DFT results

VRhSn (No. 216)
functional: rMGGAC
remark: doubtful: the run may have ended in a false, metastable or unconverged electronic or spin state
calculated band gap: 0.34 eV

TaNbMo10 (C2/m)
functional: MS-B86bl
calculated band gap: 0.00 eV

SnSTe (No. 186), uniaxially strained by +1% along [1-100]
functional: HSE03+SOC
calculated band gap: 0.00 eV

Rb2SiF2Cl4 (No. 12)
functional: WC
calculated band gap: 4.58 eV